HSE06 at r²SCAN's lattice gives the (Ni<sub>i</sub>–B<sub>Si</sub>) defect complex in diamond cubic silicon (defect charge -1, point group C3v) (remark: further local modes may be missing) a bond length r(B–Ni) at the defect centre (64-site cell, one-point Brillouin-zone sampling) of 2.006 angstrom.